- amorphous InGaZnO4 of low density (5.24 g/cm³), metal with a share of the trapped electrons at interstitial H (charge -1; with two electrons trapped on metals): r²SCAN (remark: such values missed their lab check; a learned potential made the glass; most sites include a lasting rearrangement of the glass; most sites are probably less stable than at charge +1) absolute ⁷¹Ga C_Q (mean of 11 sites where that metal is Ga) 22.3 MHz, minimum magnitude of C_Q(⁷¹Ga) over 11 such Ga sites 12.1 MHz, maximum absolute ⁷¹Ga quadrupolar coupling constant C_Q among 11 sites where that atom is Ga 35.0 MHz, SD (1σ) of absolute ⁷¹Ga C_Q values (11 Ga sites) 8.1 MHz
- indium gallium oxide (amorphous, 1 In per 2 Ga), nearest metal to an H on metal at an O vacancy holding two H (charge +2): LAK on r²SCAN geometries (remark: such values missed their lab check; a learned potential made the glass; some sites aren't minima in HSE06; some sites include a lasting rearrangement of the glass) absolute ⁷¹Ga C_Q (mean of 8 sites where that metal is Ga) 25.5 MHz, minimum magnitude of C_Q(⁷¹Ga) over 8 such Ga sites 12.5 MHz, maximum absolute ⁷¹Ga quadrupolar coupling constant C_Q among 8 sites where that atom is Ga 37.5 MHz, SD (1σ) of absolute ⁷¹Ga C_Q values (8 Ga sites) 8.1 MHz, average absolute ⁷¹Ga C_Q of the 4 Ga sites with 3 O bonds and 1 H bonds 22.6 MHz, average absolute ⁷¹Ga C_Q of the 4 Ga sites with 4 O bonds and 1 H bonds 28.3 MHz
- indium gallium oxide (amorphous, 1 In per 5 Ga), metal atom (of those within 4 Å) whose 1s level changes most at interstitial H (charge +1): LAK on r²SCAN geometries (remark: such values missed their lab check; a learned potential made the glass; some sites include a lasting rearrangement of the glass) absolute ⁷¹Ga C_Q (mean of 24 sites where that metal is Ga) 19.1 MHz, minimum magnitude of C_Q(⁷¹Ga) over 24 such Ga sites 3.4 MHz, maximum absolute ⁷¹Ga quadrupolar coupling constant C_Q among 24 sites where that atom is Ga 31.0 MHz, SD (1σ) of absolute ⁷¹Ga C_Q values (24 Ga sites) 6.8 MHz, mean ⁷¹Ga NQCC magnitude C_Q, averaged over the 16 sites bonded to 4 O 18.9 MHz, mean ⁷¹Ga NQCC magnitude C_Q, averaged over the 6 sites bonded to 5 O 17.0 MHz
- amorphous multicomponent oxide with In, Ga and Zn cations in a mole ratio of 1:3:2, nearest metal to an H on metal at an O vacancy holding one H (charge +1): LAK on r²SCAN geometries (remark: such values missed their lab check; a learned potential made the glass; some sites include a lasting rearrangement of the glass) absolute ⁷¹Ga C_Q (mean of 18 sites where that metal is Ga) 17.6 MHz, minimum magnitude of C_Q(⁷¹Ga) over 18 such Ga sites 8.0 MHz, maximum absolute ⁷¹Ga quadrupolar coupling constant C_Q among 18 sites where that atom is Ga 26.7 MHz, SD (1σ) of absolute ⁷¹Ga C_Q values (18 Ga sites) 5.0 MHz, average absolute ⁷¹Ga C_Q of the 14 Ga sites with 3 O bonds and 1 H bonds 17.4 MHz
- indium gallium oxide (amorphous, 3 In per 1 Ga), nearest metal to an H on metal at an O vacancy holding one H (charge +1): LAK on r²SCAN geometries (remark: such values missed their lab check; a learned potential made the glass; some sites aren't minima in HSE06; some sites include a lasting rearrangement of the glass) absolute ⁷¹Ga C_Q (mean of 10 sites where that metal is Ga) 15.7 MHz, minimum magnitude of C_Q(⁷¹Ga) over 10 such Ga sites 7.7 MHz, maximum absolute ⁷¹Ga quadrupolar coupling constant C_Q among 10 sites where that atom is Ga 21.7 MHz, SD (1σ) of absolute ⁷¹Ga C_Q values (10 Ga sites) 4.3 MHz, average absolute ⁷¹Ga C_Q of the 7 Ga sites with 3 O bonds and 1 H bonds 15.9 MHz, average absolute ⁷¹Ga C_Q of the 3 Ga sites with 4 O bonds and 1 H bonds 15.3 MHz